* MnRu2Sb in P4/mmm: r2SCAN (remark: doubtful: it includes the strain energy of another functional's geometry) formation energy -0.15 eV per atom
* NbRu₂Zn in P4/mmm: RPA@r2SCAN formation energy -0.30 eV per atom
* Cr3Si-type V₃Pt: PET-OMAD-S (machine-learned potential) formation energy -0.45 eV per atom
* Zr₄CoRh in P4/nmm, 2:2 superlattice: MACE-MPA-0 (machine-learned potential) shear modulus (Hill average) 44.14 GPa, Young's modulus (Hill average) 120.0 GPa, Poisson's ratio (Hill average) 0.360, longitudinal speed of sound in a polycrystal 5.131 km/s, transverse speed of sound in a polycrystal 2.402 km/s, elastic Debye temperature 301.4 K
* Cd4SeTe3 in R3m: r2SCAN onset of strong absorption (10 per μm) 2.484 eV, reflectance at 589 nm 25.48 %, refractive index at 589 nm 3.020, extinction coefficient at 589 nm 0.222, refractive index at 193 nm 1.856, extinction coefficient at 193 nm 2.087
* Cu₂AlGaO₄ in P3̄m1, 1:1 superlattice: PBEsol static dielectric constant 10.1
* BaAgS₂ in Cmcm: HSE06 formation energy -1.10 eV per atom
* MgIrZn in Amm2: PET-OMat-S (machine-learned potential) formation energy -0.32 eV per atom
* DyCo₂BC in I4mm: PBEsol formation energy -0.45 eV per atom
* TaNbSe₂S₂ in Cm, 1:1 superlattice: rVV10 density of states within about 0.4 eV of the Fermi level 0.531 states/eV per atom
* Ni₂Pd₂Si in Cmmm, 3:3 superlattice: r2SCAN formation energy -0.28 eV per atom
* AgInTe₂ in Pmn2₁: r2SCAN+rVV10 formation energy -0.27 eV per atom [experimental value: AgInTe2 (I-42d): formation enthalpy -123 kJ/mol]